Simulation summary

Formula, Case, Method, Shortest bond length from Cu to the ligand's carboxyl O [Å], Longest bond length from Cu to the ligand's carboxyl O [Å], Shortest bond length from Cu to the ligand's amine N [Å], Longest bond length from Cu to the ligand's amine N [Å]
aqueous [Cu(C10H13N2O8)]⁻, "distorted octahedral, doublet, ligand bound by 2 amine N and 4 carboxyl O, protonated at carboxyl O; ligand, in any protonation state: ethylenediaminetetraacetate", B3LYP-D4/C-PCM with no outer waters, 1.991, 2.497, 2.044, 2.088